At the r2SCAN meta-GGA level, Li2PuAsN (space group I4/mcm) shows a number of 4p electrons per arsenic atom in filled states of 4.0, an occupied As 4p band centre relative to the VBM of -1.77 eV, a number of 2p electrons per nitrogen atom in filled states of 4.0 and an occupied N 2p band centre relative to the VBM of -2.74 eV.

According to r2SCAN meta-GGA, Fe₂NbB₄ (space group Immm, no. 71) has a number of 4d electrons per niobium atom in filled states of 4.1, an occupied Nb 4d band center relative to the Fermi level of -4.40 eV, a number of 3d electrons per iron atom in filled states of 6.7, an occupied Fe 3d band center relative to the Fermi level of -2.72 eV, a number of 2p electrons per boron atom in filled states of 2.6 and an occupied B 2p band center relative to the Fermi level of -5.41 eV.

At the r2SCAN meta-GGA level, Ti3Co2Al (space group P4/mmm) shows a number of 3d electrons per titanium atom in filled states of 3.0, an occupied Ti 3d band center relative to the Fermi level of -2.09 eV, a number of 3d electrons per cobalt atom in filled states of 7.8, an occupied Co 3d band center relative to the Fermi level of -2.70 eV, a number of 3p electrons per aluminum atom in filled states of 2.5 and an occupied Al 3p band center relative to the Fermi level of -3.13 eV.

According to r2SCAN+rVV10, La₃PTe₂ (space group C2/m, no. 12) has a number of 5d electrons per lanthanum atom in filled states of 2.1, a number of 4f electrons per lanthanum atom in filled states of 0.2, an occupied La 4f band center relative to the Fermi level of -2.28 eV, a number of 3p electrons per phosphorus atom in filled states of 3.8, an occupied P 3p band center relative to the Fermi level of -2.75 eV and a number of 5s electrons per tellurium atom in filled states of 1.6.